[LDA] rutile TiO2 supercell of 8 formula units containing 1 titanium vacancy and 2 W substituting for Ti, lowest arrangement found, stress-free, space group C2/m, the ideal rutile cell's axes a ≤ b, single domain at 0 K and fixed strain (remark: the same calculation in r2SCAN+rVV10 missed its lab check; undoped rutile TiO2 comes out much too soft): lowest eigenvalue of ε(0) = 43.0, middle eigenvalue of ε_static = 85.4, maximum static dielectric eigenvalue ε_max = 102
[PBEsol] Al/Ta co-substituted rutile TiO2 (1 Al and 1 Ta per 8 f.u., each replacing one Ti), lowest-energy config. found, (110) film, -2% biaxial strain, SG Cm, ideal rutile axes a ≤ b, single-domain, 0 K, const. strain (remark: the same calculation in r2SCAN+rVV10 missed its lab check; for one orientation of the dopants; the cell is polar, so this may be a frozen ferroelectric's response; undoped rutile TiO2 comes out much too soft): lowest eigenvalue of ε(0) = 39.0, middle eigenvalue of ε_static = 56.0, maximum static dielectric eigenvalue ε_max = 94.5
[LDA] Ruddlesden-Popper phase Sr3Hf2O7, stress-free, space group Cmc21, the ideal Ruddlesden-Popper cell's axes a ≤ b, single domain at 0 K and fixed strain (remark: not checked against measurements): lowest eigenvalue of ε(0) = 17.0, middle eigenvalue of ε_static = 23.0, maximum static dielectric eigenvalue ε_max = 29.7
[PBEsol] calcium- and tantalum-doped TiO2 anatase (1 Ca and 2 Ta in place of titanium in 16 formula units), lowest in energy of the arrangements tried, relaxed to σ_ij = 0, P1 space group, ideal anatase frame with a ≤ b, one domain, fixed-strain response at 0 K (remark: the same calculation in r2SCAN+rVV10 missed its lab check; the cell is polar, so this may be a frozen ferroelectric's response): lowest eigenvalue of ε(0) = 26.0, middle eigenvalue of ε_static = 57.7, maximum static dielectric eigenvalue ε_max = 65.8
[PBEsol] rutile TiO2 with 1 Al for Ti and 1 Ta for Ti in 8 formula units, lowest arrangement found, (101) film clamped to the lattice of IrO2, space group P1, the ideal rutile cell's axes, single domain at 0 K and fixed strain (remark: the same calculation in r2SCAN+rVV10 missed its lab check; for one orientation of the dopants; undoped rutile TiO2 comes out much too soft): lowest eigenvalue of ε(0) = 85.4, middle eigenvalue of ε_static = 96.6, maximum static dielectric eigenvalue ε_max = 164
[LDA] Ti-site co-substituted BaTiO3 perovskite (1 Al + 1 Ta, 8-f.u. cell), single-domain Cm phase, lowest-energy configuration sampled, clamped at its stress-free lattice, 0 K, pseudocubic axes ordered a ≤ b ≤ c (remark: the same calculation in r2SCAN+rVV10 missed its lab check; the cell is polar, so this may be a frozen ferroelectric's response): lowest eigenvalue of ε(0) = 67.9, middle eigenvalue of ε_static = 96.2, maximum static dielectric eigenvalue ε_max = 103
[r2SCAN+rVV10 with PBEsol's Born charges and ε∞] rutile TiO2 with 2 La for Ti and 1 O vacancy in 8 formula units, lowest arrangement found, (110) film at 0% biaxial strain, space group P1, the ideal rutile cell's axes a ≤ b, single domain at 0 K and fixed strain (remark: this method missed its lab check; the rutile cell is partly reconstructed; for one orientation of the dopants; undoped rutile TiO2 comes out much too soft): lowest eigenvalue of ε(0) = 13.7, middle eigenvalue of ε_static = 25.5, maximum static dielectric eigenvalue ε_max = 32.0
[LDA] In/Ta co-substituted rutile TiO2 (2 In and 2 Ta per 8 f.u., each replacing one Ti), lowest arrangement found, stress-free, space group Ima2, the ideal rutile cell's axes a ≤ b, single domain at 0 K and fixed strain (remark: the same calculation in r2SCAN+rVV10 missed its lab check; undoped rutile TiO2 comes out much too soft): lowest eigenvalue of ε(0) = 31.6, middle eigenvalue of ε_static = 82.9, maximum static dielectric eigenvalue ε_max = 161
[PBEsol] perovskite BaTiO3 with 2 substitutional La_Ba and 1 V_Ba in 8 formula units, single-domain Cm phase, lowest-energy configuration sampled, clamped at its stress-free lattice, 0 K, pseudocubic axes ordered a ≤ b ≤ c (remark: the same calculation in r2SCAN+rVV10 missed its lab check; functionals disagree over twofold along one direction; functionals disagree on how polar it is; the cell is polar, so this may be a frozen ferroelectric's response): lowest eigenvalue of ε(0) = 79.9, middle eigenvalue of ε_static = 171, maximum static dielectric eigenvalue ε_max = 211
[LDA] perovskite (CaTiO3)_8 cell with 1 Ca missing and Ta occupying 2 of the Ti positions, minimum-energy configuration among those sampled, fully optimized, P1 symmetry, a ≤ b ≤ c in pseudocubic notation, monodomain, clamped-cell response at 0 K (remark: the same calculation in r2SCAN+rVV10 missed its lab check; the cell is polar, so this may be a frozen ferroelectric's response; r2SCAN+rVV10 overestimates undoped CaTiO3's permittivity): lowest eigenvalue of ε(0) = 53.2, middle eigenvalue of ε_static = 91.0, maximum static dielectric eigenvalue ε_max = 99.5
[r2SCAN+rVV10 with PBEsol's Born charges and ε∞] oxygen-deficient Al-doped rutile TiO2 (2 Ti-site Al and 1 O vacancy in 16 f.u.), lowest arrangement found, (110) film strained 50% of the way to the lattice of IrO2, space group Cm, the ideal rutile cell's axes a ≤ b, single domain at 0 K and fixed strain (remark: this method missed its lab check; the rutile cell can't hold a distortion that may lower it; for one orientation of the dopants; the cell is polar, so this may be a frozen ferroelectric's response; undoped rutile TiO2 comes out much too soft): lowest eigenvalue of ε(0) = 70.2, middle eigenvalue of ε_static = 73.4, maximum static dielectric eigenvalue ε_max = 93.7
[PBEsol] rutile TiO2 with 2 Sn for Ti in 8 formula units, one quasi-random cell, stress-free, space group P1, the ideal rutile cell's axes a ≤ b, single domain at 0 K and fixed strain (remark: the same calculation in r2SCAN+rVV10 missed its lab check; functionals disagree on how polar it is; the cell is polar, so this may be a frozen ferroelectric's response; undoped rutile TiO2 comes out much too soft): lowest eigenvalue of ε(0) = 58.9, middle eigenvalue of ε_static = 83.6, maximum static dielectric eigenvalue ε_max = 190
[PBEsol] anatase TiO2 with 1 Gd for Ti and 1 Ta for Ti in 8 formula units, lowest arrangement found, stress-free, space group P1, the ideal anatase cell's axes a ≤ b, single domain at 0 K and fixed strain (remark: the same calculation in r2SCAN+rVV10 missed its lab check; the cell is polar, so this may be a frozen ferroelectric's response): lowest eigenvalue of ε(0) = 22.9, middle eigenvalue of ε_static = 55.5, maximum static dielectric eigenvalue ε_max = 58.0
[PBEsol] BaTiO3 (perovskite, 8 f.u. cell, 3 Sn in place of Ti), one quasi-random cell, stress-free, space group Cm, pseudocubic axes a ≤ b ≤ c, single domain at 0 K and fixed strain (remark: the same calculation in r2SCAN+rVV10 missed its lab check; the cell is polar, so this may be a frozen ferroelectric's response): lowest eigenvalue of ε(0) = 27.7, middle eigenvalue of ε_static = 33.6, maximum static dielectric eigenvalue ε_max = 36.0
[r2SCAN+rVV10 with PBEsol's Born charges and ε∞] oxygen-deficient Y-doped rutile TiO2 (2 Ti-site Y and 1 O vacancy in 24 f.u.), lowest-energy ordering found, stress-free lattice, symmetry P1, ideal rutile axes chosen so that a ≤ b, single domain, mechanically clamped response at 0 K (remark: this method missed its lab check; the rutile cell can't hold a distortion that may lower it; a very soft mode makes the permittivity uncertain along one axis; the cell is polar, so this may be a frozen ferroelectric's response; undoped rutile TiO2 comes out much too soft): lowest eigenvalue of ε(0) = 66.8, middle eigenvalue of ε_static = 90.8, maximum static dielectric eigenvalue ε_max = 300
[PBEsol] rutile TiO2 with 1 Al for Ti and 1 F for O in 8 formula units, lowest arrangement found, (110) film clamped to the lattice of RuO2, space group Cm, the ideal rutile cell's axes a ≤ b, single domain at 0 K and fixed strain (remark: the same calculation in r2SCAN+rVV10 missed its lab check; the cell is polar, so this may be a frozen ferroelectric's response; undoped rutile TiO2 comes out much too soft): lowest eigenvalue of ε(0) = 67.9, middle eigenvalue of ε_static = 79.9, maximum static dielectric eigenvalue ε_max = 187
[PBEsol] TiO2 in the rutile structure, (110) film strained 25% of the way to the lattice of RhO2, space group Ima2, the ideal rutile cell's axes a ≤ b, single domain at 0 K and fixed strain (remark: the same calculation in r2SCAN+rVV10 missed its lab check; its symmetry isn't settled; undoped rutile TiO2 comes out much too soft): lowest eigenvalue of ε(0) = 263, middle eigenvalue of ε_static = 393, maximum static dielectric eigenvalue ε_max = 5210
[LDA] Ruddlesden-Popper Sr4Ti3O10, (001) film clamped to the lattice of SrMoO3, space group Aea2, the ideal Ruddlesden-Popper cell's axes a ≤ b, single domain at 0 K and fixed strain (remark: the same calculation in r2SCAN+rVV10 missed its lab check; the cell is polar, so this may be a frozen ferroelectric's response): lowest eigenvalue of ε(0) = 29.1, middle eigenvalue of ε_static = 106, maximum static dielectric eigenvalue ε_max = 145
[LDA] a (101) superlattice of rutile TiO2 and SiO2, 1 and 1 cation planes in turn, stress-free, space group P21, the ideal rutile cell's axes, single domain at 0 K and fixed strain (remark: the same calculation in r2SCAN+rVV10 missed its lab check; the cell is polar, so this may be a frozen ferroelectric's response; undoped rutile TiO2 comes out much too soft): lowest eigenvalue of ε(0) = 28.1, middle eigenvalue of ε_static = 62.9, maximum static dielectric eigenvalue ε_max = 65.5
[r2SCAN+rVV10 with PBEsol's Born charges and ε∞] SrTiO3 (perovskite, 4 f.u. cell, 3 Ba in place of Sr), lowest arrangement found, (110) film clamped to the lattice of SrRuO3, space group Pmm2, pseudocubic axes a ≤ b, single domain at 0 K and fixed strain (remark: this method missed its lab check; for one orientation of the dopants; the cell is polar, so this may be a frozen ferroelectric's response; omits the quantum motion that keeps real SrTiO3 non-polar): lowest eigenvalue of ε(0) = 46.4, middle eigenvalue of ε_static = 63.7, maximum static dielectric eigenvalue ε_max = 238
[r2SCAN+rVV10 with PBEsol's Born charges and ε∞] yttrium- and tantalum-doped TiO2 anatase (1 Y and 1 Ta in place of titanium in 8 formula units), lowest in energy of the arrangements tried, relaxed to σ_ij = 0, P1 space group, ideal anatase frame with a ≤ b, one domain, fixed-strain response at 0 K (remark: this method missed its lab check; the cell is polar, so this may be a frozen ferroelectric's response): lowest eigenvalue of ε(0) = 21.5, middle eigenvalue of ε_static = 53.0, maximum static dielectric eigenvalue ε_max = 58.9
[r2SCAN+rVV10 with PBEsol's Born charges and ε∞] a (111) superlattice of perovskite SrTiO3 and SrSnO3, 1 and 1 cation planes in turn, stress-free, space group P21/c, pseudocubic axes a ≤ b ≤ c, single domain at 0 K and fixed strain (remark: this method missed its lab check; omits the quantum motion that keeps real SrTiO3 non-polar): lowest eigenvalue of ε(0) = 25.1, middle eigenvalue of ε_static = 28.5, maximum static dielectric eigenvalue ε_max = 31.8
[LDA] anatase TiO2 with 2 Y for Ti and 2 Cl for O in 8 formula units, lowest arrangement found, stress-free, space group P-1, the ideal anatase cell's axes a ≤ b, single domain at 0 K and fixed strain (remark: the same calculation in r2SCAN+rVV10 missed its lab check; functionals give different forms of the anatase cell): lowest eigenvalue of ε(0) = 15.2, middle eigenvalue of ε_static = 27.5, maximum static dielectric eigenvalue ε_max = 44.9
[LDA] perovskite YAlO3, stress-free, space group Pnma, pseudocubic axes a ≤ b ≤ c, single domain at 0 K and fixed strain: lowest eigenvalue of ε(0) = 15.5, middle eigenvalue of ε_static = 15.8, maximum static dielectric eigenvalue ε_max = 17.0